Computed values

Q: What does SCAN give for simple cubic Sb (remark: doubtful)?
A: The density of states N(E) averaged over approximately EF ± 0.2 eV is 0.489 states/eV per atom.

Q: What does TPSS give for Ta3W2Pt5 (P4/mmm, tetragonal) ((001)-plane biaxial strain: -2.25%, cell clamped out of plane)?
A: The density of states N(E) averaged over approximately EF ± 0.2 eV is 0.665 states/eV per atom.

Q: What does DFT (PBE) give for Sb2AlP3 (P-3m1, trigonal)?
A: The density of states N(E) averaged over approximately EF ± 0.2 eV is 0.341 states/eV per atom.

Q: What does AM05 give for CsCl-type TaRu?
A: The density of states N(E) averaged over approximately EF ± 0.2 eV is 1.482 states/eV per atom and the Fermi velocity averaged over the Fermi surface is 3.502 10⁵ m/s.

Q: What does DFT (PBE) give for MnP-type NiSi (Pnma) (at 4 GPa)?
A: The density of states N(E) averaged over approximately EF ± 0.2 eV is 0.234 states/eV per atom.

Task: estimate the DFT (r2SCAN) result for PdPtNi6 (P4/mmm, tetragonal).
Answer: density of states N(E) averaged over approximately EF ± 0.2 eV 1.236 states/eV per atom, electron spin polarization in an energy window around EF -76.40 % and maximum site-projected spin moment 0.855 μB

Task: estimate the DFT-LDA result for CaCdO2 (P4/mmm, tetragonal) (keeping the CaCuO2 lattice) (remark: doubtful: the k-mesh, or the interpolation on it, may be too coarse).
Answer: density of states N(E) averaged over approximately EF ± 0.2 eV 0.144 states/eV per atom

Q: What does DFT (r2SCAN) give for Ag2NiSn (Pm) (+0.75% biaxial strain in the (001) plane)?
A: The density of states N(E) averaged over approximately EF ± 0.2 eV is 0.404 states/eV per atom, the energy relative to the unstrained structure is 0.653 meV per atom and the direction-averaged in-plane stress σip (positive for tension) is 0.809 GPa.